Crystal  Case  Method  Remark  Result
amorphous SiO2 with 4.1 OH per nm²  reaction O-H* + Ni(dmap)2 → O-Ni(dmap)* + Hdmap (Ni(dmap)2 = bis(1-dimethylamino-2-propoxo)nickel) at a full inhibitor layer of (dimethylamino)trimethylsilane (bound by SiMe3(NMe2) + H* → SiC3H9* + C2H7N; 2.8 per nm²), less one molecule per cell,, 1.45 nm² cell  rev-vdW-DF2//r2SCAN+rVV10  not checked against measurements; one patch of a glass that a learned potential made; the slab has a lower form  net reaction energy with reactants and products at infinite separation 0.75 eV
amorphous WO3 with 4.1 OH per nm² (a model of tungsten's native oxide), carrying the product of O-H* + RuCpEt(CO)2 → O-Ru(C5H5)(CO)2* + C2H6  reaction Ru(C5H5)(CO)2* + H2 → RuH(CO)2* + CpH, 1.46 nm² cell  rev-vdW-DF2//r2SCAN+rVV10  not checked against measurements; one patch of a glass that a learned potential made; other bonds change too; the precursor's own reaction is doubtful  ΔE_rxn (separated reactants → adsorbed products) 1.04 eV; ΔE_des (gaseous product) 0.06 eV